{"formula": "Sc2O", "sg": "P4/nmm", "xc": "TM", "volume per atom [A^3/atom]": 15.3}
{"formula": "In₄ZnAs₄Se", "sg": "R3m, no. 160", "xc": "PET-MAD-S 1.6 (machine-learned potential)", "minimum optical phonon frequency ω_min at the Γ point (imaginary modes negative) [cm⁻¹]": 29.70, "Tr(κ_L)/3 at room temperature [W/mK]": 9.612, "κ_lat ⊥ c at room temperature [W/mK]": 9.994, "mean κ_lat of the monoisotopic crystal at room temperature [W/mK]": 9.658}
{"formula": "InAl2NP2", "sg": "Cm", "xc": "HISS", "calculated band-gap energy [eV]": 1.15}
{"formula": "AgCsTe", "sg": "P6₃/mmc, no. 194", "xc": "DFT (PBEsol)", "incompressibility [GPa]": 27}